First-principles data

formula & space group & system & theory & remark & result \\
\hline
K2YSbSe4 & P2/m & I_{Se} (next to 1 Sb and 2 Y), on 1 of 16 sublattice sites & r2SCAN meta-GGA & - & calculated HOMO-LUMO gap 0.000 eV \\
Mn5Fe & - & (010) film, about 11 Å thick & HISS & doubtful: the run may have ended in a false, metastable or unconverged electronic or spin state & electronic DOS in a window of about ±0.2 eV centered on the Fermi energy 0.301 states/eV per atom; spin polarization around the Fermi energy -2.10 %; maximum site-projected spin moment 4.013 μ_B \\